Simulation summary

Formula & Symmetry & System & Functional & Remark & Result \\
\hline
gaseous bis(1-dimethylamino-2-methyl-2-propoxo)germanium (Ge(dmamp)2) & - & C atom (bonded to 3 H and C; the lower in binding energy of 2 such; one of 2 alike), single molecule in vacuum & HSE06 ΔSCF on r2SCAN+rVV10 geometries & - & E$_{B}$(C 1s) (E$_{vac}$ = 0, calibrated to one experimental line) 289.69 eV; ΔBE(C 1s) vs. gas-phase CH$_{4}$ (reference C bonded to 4 H) -1.15 eV \\
CuAu-I ordered In$_{0.5}$Ga$_{0.5}$As & P-4m2 & $\mathrm{V_{Ga}}$, alloy with ordered site occupancies, energetically preferred defect structure taken separately for each charge & DD-r2SCAN & not checked against measurements & ΔV$_{rel}$ (q = -2, E$_{F}$ = E$_{V}$) -12.0 Å³; relaxation volume (charge state -2, electron reservoir at the CBM) -43.9 Å³; formation energy shift per percent of tensile biaxial (001) strain, q = -2, at E$_{F}$ = E$_{V}$ 79 meV/%; min ∂E$_{form}$/∂ε for uniaxial stress along tetragonal [100], tension positive, minimum taken over orientations, charge state q = -2, ε$_{F}$ = VBM 30 meV/%; maximum strain derivative of the defect formation energy over orientations, uniaxial tension along [100] of the tetragonal cell, charge state -2, Fermi level at the VBM 48 meV/% \\
clean (001) face of TiSi$_{2}$ in the C54 structure & - & S atom (bonded to H and C, and to Ti of the surface) of intact adsorbed MeSH, surface coverage 0.64 nm⁻² & RPBE ΔSCF on r2SCAN+rVV10 geometries & its lab check passed, but had no case like this; the thin slab distorts; the surface is metastable, as it has a lower form & E$_{B}$(S 2p3/2) (E$_{F}$ = 0, calibrated to one experimental line) 163.98 eV \\
SiH$_{4}$/AlN(10-10), clean surface & - & coverage 1.08 per nm², reacted: split into SiH3 (on N) and H (on Al), 1 Si-H bond opened & HSE06-D3//r2SCAN+rVV10 & not checked against measurements; other products may be lower & reactive adsorption energy from the gas (negative if exothermic) -2.76 eV \\
the reaction Rh(cyclo[CCHCHCHCH])* → Rh* + cyclo[CCHCHCHCH]* on Rh(211) & - & - & r2SCAN+rVV10//rev-vdW-DF2 & this method puts whole depositions too far uphill; the slab's lower magnetic state isn't used & ΔE of reaction with adsorbates at infinite separation -0.04 eV \\
the reaction Rh(CH2CHCH2)(CO)2(g) → Rh(s) + 11/4 C(s) + CO2(g) + 5/4 CH4(g) & - & - & r2SCAN+rVV10//rev-vdW-DF2 & this method missed its lab check, putting depositions too far uphill & reaction energy from total electronic energies -3.10 eV; free energy of reaction, ΔG$_{r}$, at 200 °C and a partial pressure of 1 bar for each gas -3.51 eV; free energy of reaction, ΔG$_{r}$, at 300 °C and a partial pressure of 1 bar for each gas -3.59 eV; free energy of reaction, ΔG$_{r}$, at 400 °C and a partial pressure of 1 bar for each gas -3.67 eV \\
AlTa$_{2}$C & P6$_{3}$/mmc & $\mathrm{Cu_{Ta}}$ & PBEsol on r2SCAN geometries & not checked against measurements & E$_{sol}$(Cu), μ_Cu = E$_{bulk}$(Cu), μ_Ta = E$_{bulk}$(Ta) 2.80 eV \\
a single Cu adatom at a B step (with a triangular microfacet), with Mn in every second site of its edge, of Cu(111) & - & - & DFT-PBEsol & the added element's arrangement is assumed & E(step foot) − E(terrace) -0.654 eV \\